DFT results

According to revPBE, tetragonal BaO6SrZr2 (space group P4/mmm) has a computed band gap of 3.20 eV.
At the PET-OMAD-S (machine-learned potential) level, hexagonal AlC2Ta3 (space group P63/mmc) (biaxial ε∥ = -2%, (0001) plane) shows an energy relative to the unstrained cell of 12.70 meV/atom and a mean in-plane stress, positive in tension of -8.344 GPa.
At the DFT (LDA) level, tetragonal C2CaHfNi2 (space group P-4m2) shows a lowest optical phonon at the zone centre (negative if imaginary) of 136.4 cm⁻¹.
At the SevenNet-l3i5 (machine-learned potential) level, In5SbAs4 (space group Cm) shows a lowest optical phonon at the zone centre (negative if imaginary) of 37.13 cm⁻¹.
According to PET-OMat-S (machine-learned potential), Pb2SnTiO6 (space group Pmm2) has a volume of 14.8 Å³ per atom.
At the DFT-PBEsol level, tetragonal ordered Zr0.75Ti0.25O2 (space group I-42m) (biaxial ε∥ = +1%, (110) plane) shows a hole mass (harmonic mean over directions) of 1.633 m_e, an energy relative to the unstrained cell of 0.661 meV/atom and a mean in-plane stress, positive in tension of 1.200 GPa.
At the PBE+D3(BJ) level, TiSnS4 (space group P3m1) (-2.25% uniaxial strain along [11-20], other dimensions held) shows a mean distance to the nearest neighbour of 2.480 Å, a shortest distance from Sn to its first shell of neighbours of 2.529 Å and a longest distance from Sn to its first shell of neighbours of 2.546 Å.
According to DFT-PBEsol, hexagonal ReTe8W3 (space group P-6m2) (under 1.5 GPa pressure) (remark: doubtful) has a density of states within about 0.4 eV of the Fermi level of 0.285 states/eV per atom.
According to DFT (LDA), tetragonal CoMn2Pd (space group P4/mmm) has a density of states within about 0.2 eV of the Fermi level of 0.980 states/eV per atom, a mean Fermi velocity of 2.788 10⁵ m/s, a spin polarisation near the Fermi level of 27.24 % and a largest spin moment on one atom of 3.095 μB.
According to DFT-PBE, tetragonal Ba3O9TaTi2 (space group P4/mmm) (-3% uniaxial deformation along [100]) has a largest spin moment on one atom of 0.172 μB, an energy relative to the unstrained cell of 10.75 meV/atom and a uniaxial stress, positive in tension of -8.628 GPa.
According to DFT-r2SCAN, rhombohedral AgNbS3 (space group R-3) (R3 site ordering, fraction of unlike pairs = 38%) has an energy of formation of -0.72 eV per atom.
According to GW (G₀W₀@PBEsol), rhombohedral BiO3Sc (space group R3c) (biaxial ε∥ = -1%, (0001) plane) has a computed band gap of 4.03 eV.